Computed values

crystal	space group	case	theory	remark	electron affinity χ [eV]	experiment
MgZnSe2	Pna21	(110) surface, 10.7 Å film	GAM	-	3.60	-
(110)-oriented Cs₂KIrF₆ surface	Fm3̄m	slab thickness = 6.4 Å	DFT-r2SCAN	-	1.16	-
Ca₂CdO₃	-	(001)-oriented film, film thickness ~10 Å, {110}-oriented with respect to the parent cubic axes, Sr in place of the outermost Ca	DFT-r2SCAN	-	1.13	-
(110)-oriented K₂NiF₆ surface	Fm3̄m	slab thickness = 8.6 Å	DFT-r2SCAN	-	6.39	-
(100)-oriented LaY₄As₅ surface	C2/m	slab thickness = 11.9 Å	rMS-RPBEl	-	3.66	-
VTeI	P2₁/m	nanosheet, 2 ML	HSE06+D3	-	4.56	-
SiS2	-	sheet	WC	-	5.14	-
(110)-oriented SrCaSi surface	F4̄3m	slab thickness = 5.2 Å	DFT-PBEsol	-	2.51	-
ordered Hf₀.₄Zr₀.₆Se₂	C2/m	nanosheet, 2 ML	TASK	-	4.80	-
(110)-oriented KCuH₂ surface	C2/m	slab thickness = 16.6 Å	HISS	-	1.12	-
BiSbSe₂Te	R3m	nanosheet, 1L	rev-vdW-DF2	-	4.95	-
(112̄0)-oriented Mg₂Zn₃S₃Te₂ surface	R3m	slab thickness = 4.1 Å	DFT-PBEsol	-	3.03	-
La2SnO5	Pbam	(010) surface, 9.7 Å film	DFT-HSE06	-	1.50	-
ordered GeS₀.₂₅Se₀.₇₅	-	nanosheet	PBEsol+SOC	-	3.45	-
(100)-oriented Mg₂TaN₃ surface	Cmc2₁	slab thickness = 15.2 Å	rev-vdW-DF2	-	2.16	-
(112̄0)-oriented RaPbTeO₆ surface	P312	slab thickness = 8.3 Å	r2SCAN+rVV10	doubtful: the cell isn't fully relaxed	5.23	-
(100)-oriented TlSe-type KInS₂ surface	-	slab thickness = 15.4 Å	DFT-PBEsol	-	3.75	-
(010)-oriented ordered Hg₀.₂Zn₀.₈Te surface	Imm2	slab thickness = 10.9 Å	DFT-r2SCAN	-	3.67	-
Rb2AgPS4	P-1	(100) surface, 11.5 Å film	rev-vdW-DF2	-	2.08	-
(0001)-oriented La₂O₃ surface	R3̄c	slab thickness = 5.1 Å	DFT-r2SCAN	-	0.70	La2O3 (P-3m1): electron affinity 1.9 eV
CoCl₃	C2/m	nanosheet, 3 ML	HISS	-	4.84	-
Hf₂ZrS₄Se₂	Cm	nanosheet, 2 ML	DFT (LDA)	-	5.49	-
InGaAs2	I-42d	(110) surface, 6.2 Å film	HSEsol	-	4.45	-
ZnB2C8N8	P-3m1	sheet, 2 layers	r2SCAN+D4	-	4.77	-
HgZnS2	Pmn21	(110) surface, 10.6 Å film	DFT-HSE06	-	4.70	-
CdPSe2S	-	sheet	N12	-	4.00	-
(010)-oriented Ga₄N₃As surface	Cm	slab thickness = 6.7 Å	HSEsol	-	3.87	-
GeO2	Pna21	(010) surface, 14.3 Å film	BEEF-vdW	-	5.88	-
Ge3SSeTe	Cm	(010) surface, 5.9 Å film	DFT-HSE06	-	4.07	-
CoCrO4	Cmcm	(110) surface, 8.9 Å film	r2SCAN+rVV10	-	4.65	-
(010)-oriented ordered LiTe₀.₅S₁.₅ surface	P2₁/c	slab thickness = 5.7 Å	TASK	-	3.14	-
(101̄0)-oriented Sr₂CaO₃ surface	P3̄m1	slab thickness = 6.1 Å	DFT-HSE06	-	1.84	-